Simulation summary

Crystal; Case; Method; Remark; Result
amorphous ternary oxide containing indium and gallium in a mole ratio of 1 to 1; "O atom (bonded to 1 In and 2 Ga; 2.82 Å from the defect) at an O vacancy with one H 2.1 Å away (charge -1; as H on metal; the missing O was bonded to 3 Ga; the metals nearest to the vacant site are Ga at 1.7 Å, In at 1.7 Å, Ga at 2.7 Å, Ga at 3.3 Å and Ga at 3.4 Å)"; r2SCAN meta-GGA; "such values missed their lab check; a learned potential made the glass; metals trap two of the electrons, and in HSE06 such forms are almost never as stable as charge +1; includes a lasting rearrangement of the glass"; "¹⁷O NMR quadrupolar coupling parameter C_Q 5.63 MHz; electric-field-gradient (EFG) asymmetry η 0.48"
amorphous ternary oxide containing gallium and zinc in a mole ratio of 1 to 1; O atom (bonded to 2 Ga and 1 Zn at 1.81 to 1.93 Å), defect-free, quenched sample 7; r2SCAN with semicore states; "such values missed their lab check; a learned potential made the glass"; ¹⁷O NMR quadrupolar coupling parameter C_Q 5.12 MHz
amorphous oxide with a metal composition of In:Ga:Zn = 10:1:1; "O atom (bonded to 4 In; 2.94 Å from the defect) at an O vacancy with one H 3.1 Å away (charge -1; as H on metal; the missing O was bonded to 4 In; the metals nearest to the vacant site are In at 1.7 Å, In at 1.9 Å, In at 2.2 Å, In at 3.1 Å and In at 3.7 Å)"; r2SCAN meta-GGA; "such values missed their lab check; a learned potential made the glass; it may ionize in a larger cell; metals trap two of the electrons, and in HSE06 such forms are almost never as stable as charge +1"; "¹⁷O NMR quadrupolar coupling parameter C_Q -2.81 MHz; electric-field-gradient (EFG) asymmetry η 0.67"
amorphous ternary oxide containing indium and zinc in a mole ratio of 1 to 3; "O atom (bonded to 1 In and 3 Zn; 3.38 Å from the defect) at an O vacancy holding one H (charge -1; as H on metal; the missing O was bonded to 1 In and 3 Zn; nearest metals In at 1.5 Å, Zn at 1.8 Å, Zn at 1.9 Å, Zn at 2.2 Å and In at 3.3 Å)"; LAK on r2SCAN geometries; "such values missed their lab check; a learned potential made the glass; it may ionize in a larger cell; metals trap two of the electrons, and in HSE06 such forms are almost never as stable as charge +1; the sign means little, as η is near 1"; ¹⁷O NMR quadrupolar coupling parameter C_Q 2.54 MHz
amorphous oxide with a metal composition of In:Ga:Zn = 1:3:6; "O atom (bonded to 1 In and 2 Ga; 3.82 Å from the defect) at an O vacancy holding one H (charge +1; as H on metal; the missing O was bonded to 1 Ga and 3 Zn; nearest metals Zn at 1.6 Å, Ga at 2.3 Å, Zn at 2.5 Å, Ga at 3.0 Å and Zn at 3.2 Å)"; r2SCAN meta-GGA; "such values missed their lab check; a learned potential made the glass"; "¹⁷O NMR quadrupolar coupling parameter C_Q 4.90 MHz; electric-field-gradient (EFG) asymmetry η 0.36"
amorphous InGaZnO4; "O atom (bonded to 1 In, 1 Ga and 2 Zn; 2.48 Å from the defect) at an O vacancy with one H 2.7 Å away (charge -1; as H on metal; the missing O was bonded to 1 In and 2 Zn; the metals nearest to the vacant site are Zn at 1.2 Å, Zn at 1.8 Å, In at 2.3 Å, Ga at 2.9 Å and Ga at 2.9 Å)"; r2SCAN meta-GGA; "such values missed their lab check; a learned potential made the glass; metals trap two of the electrons, and in HSE06 such forms are almost never as stable as charge +1"; "¹⁷O NMR quadrupolar coupling parameter C_Q -3.08 MHz; electric-field-gradient (EFG) asymmetry η 0.81"
amorphous oxide with a metal composition of In:Ga:Zn = 1:4:1; "O atom (bonded to 3 Ga; 2.89 Å from the defect) at an O vacancy (charge +2; the missing O was bonded to 3 Ga; nearest metals Ga at 2.4 Å, Ga at 2.8 Å, Ga at 2.9 Å, Ga at 3.2 Å and Ga at 3.3 Å)"; r2SCAN meta-GGA; "such values missed their lab check; a learned potential made the glass; includes a lasting rearrangement of the glass"; "¹⁷O NMR quadrupolar coupling parameter C_Q 4.91 MHz; electric-field-gradient (EFG) asymmetry η 0.31"
amorphous ternary oxide containing indium and gallium in a mole ratio of 2 to 1; "O atom (bonded to 2 In and 1 Ga; 2.72 Å from the defect) at interstitial H (charge -1; as H on metal; nearest metals Ga at 1.6 Å, In at 2.1 Å, In at 2.6 Å, In at 3.2 Å and In at 3.5 Å)"; HSE06 on r2SCAN geometries; "such values missed their lab check; a learned potential made the glass; usually not the lowest form at this charge"; ¹⁷O NMR quadrupolar coupling parameter C_Q 5.53 MHz
amorphous In-Ga-Zn oxide (In:Ga:Zn = 4:1:1); "O atom (bonded to 2 In and 1 Zn; to 3 In and 1 Zn without the defect; 3.88 Å from the defect) at interstitial H (charge -1; as a hydroxyl; nearest metals Zn at 2.4 Å, In at 2.6 Å, In at 2.7 Å, In at 3.0 Å and In at 3.3 Å)"; HSE06 on r2SCAN geometries; "such values missed their lab check; a learned potential made the glass; metals trap two of the electrons, and in HSE06 such forms are almost never as stable as charge +1; includes a lasting rearrangement of the glass; the sign means little, as η is near 1"; ¹⁷O NMR quadrupolar coupling parameter C_Q 4.50 MHz
amorphous ternary oxide containing gallium and zinc in a mole ratio of 5 to 1; "O atom (bonded to 3 Ga; 3.06 Å from the defect) at interstitial H (charge +1; as a hydroxyl; nearest metals Ga at 2.5 Å, Ga at 2.6 Å, Ga at 3.1 Å, Ga at 3.4 Å and Ga at 3.5 Å)"; LAK on r2SCAN geometries; "such values missed their lab check; a learned potential made the glass"; ¹⁷O NMR quadrupolar coupling parameter C_Q 4.56 MHz
In2O3 (amorphous); "O atom (bonded to 4 In; 3.59 Å from the defect) at an O vacancy with one H 3.3 Å away (charge -1; as H on metal; the missing O was bonded to 3 In; the metals nearest to the vacant site are In at 1.4 Å, In at 1.9 Å, In at 2.3 Å, In at 3.1 Å and In at 3.8 Å)"; HSE06 on r2SCAN geometries; "such values missed their lab check; a learned potential made the glass; metals trap two of the electrons, and in HSE06 such forms are almost never as stable as charge +1"; ¹⁷O NMR quadrupolar coupling parameter C_Q 2.58 MHz
amorphous ternary oxide containing indium and zinc in a mole ratio of 1 to 2; O atom (bonded to 2 In and 2 Zn at 2.07 to 2.17 Å), defect-free, quenched sample 7; r2SCAN with semicore states; "such values missed their lab check; a learned potential made the glass"; ¹⁷O NMR quadrupolar coupling parameter C_Q 2.45 MHz